First-principles data

With PET-MAD-S 1.6 (machine-learned potential), we obtain for NaAu3ZrTe4 (P-42m) an atomic volume of 31 Å³/atom.

With r²SCAN+D3(BJ), we obtain for C6H10Cl4N4Ni (P-1, #2) a formation energy per atom of -0.3 eV atom⁻¹.

Calculations on KNa4Cl5 (potassium sodium chloride) (Immm, #71) with r²SCAN+rVV10 (remark: doubtful: it includes the strain energy of another functional's geometry) yield a formation energy per atom of -2.1 eV atom⁻¹.

Calculations on V2CO (P63/mmc, #194) (+2.4% shear strain between [0001] and [1-100]) with HSE06 yield a calculated E_gap of 0.0 eV.

With r2SCAN, we obtain for Ag7Sn2 (P-3m1) a formation energy per atom of 0.0 eV atom⁻¹.

With PET-OMAD-S (machine-learned potential), we obtain for SnSTe (P3m1) (remark: doubtful: it includes the strain energy of another functional's geometry) a formation energy per atom of -0.2 eV atom⁻¹.

With r2SCAN, we obtain for IrPd2AgO6 (iridium palladium silver oxide) (R3, #146) a theoretical density of 8.592 g cm⁻³, an avg. NN distance rNN of 2.016 angstrom, a unit-cell parameter a of 5.283 angstrom, a c-axis length of 14.61 angstrom and an average distance from the Pd site to its first coordination shell of 2.064 angstrom.

Calculations on AlZn2NS2 (Cmc21, #36) with SevenNet-0+D3(BJ) (machine-learned potential) yield a bulk modulus K of 93 GPa.

With PBEsol+U+SOC, we obtain for hexalithium uranate (Li6UO6) (R-3m, #166) a calculated E_gap of 2.9 eV.

Calculations on Li2GeSe3 (Imm2, #44) with PET-OMat-S (machine-learned potential) yield an atomic volume of 24 Å³/atom.

With PBEsol, we obtain for RuBi2O6 (ruthenium bismuth oxide) (C2/m, #12) an atomic volume of 13 Å³/atom.

Calculations on Na2InAlSe4 (sodium indium aluminum selenide) (I-4, #82) with PET-OMat-S (machine-learned potential) yield a bulk modulus K of 27 GPa.